With r2SCAN meta-GGA, we obtain for Na2Ag5CuO8 (space group P-4m2) an enthalpy of formation of -0.58 eV/atom. With r2SCAN meta-GGA, we obtain for TlGeSbO6 (space group P312) an enthalpy of formation of -1.44 eV/atom.